With HSE06, we obtain for TaGaSe4 (P2/c, #13) (at the lattice parameters of InTaSe4) a computed direct gap Eg,dir of 1.154 eV.
Calculations on LuCaNO (Pmma, #51) with DD-RSH-CAM yield a computed direct gap Eg,dir of 3.225 eV.